Calculated properties

## ScV₃O₉ in P2₁/m, monoclinic
r2SCAN+rVV10 results
mass density: 4.37 g/cm^3
decomposition energy ΔEd (compound minus competing phases): 72 meV per atom
E_coh per atom: 6.18 eV atom⁻¹

## potassium beryllium phosphate in Pna2₁, orthorhombic
HSE results
calculated minimum direct band gap: 7.21 eV

## CoHF₃ in P2₁/c, monoclinic
r2SCAN+rVV10 results
net magnetic moment μ: 0.00 μB per atom

## (100) ordered Zr₁.₅Ti₀.₅Cu surface in Fd3̄m, cubic
r²SCAN results
electron work function: 3.69 eV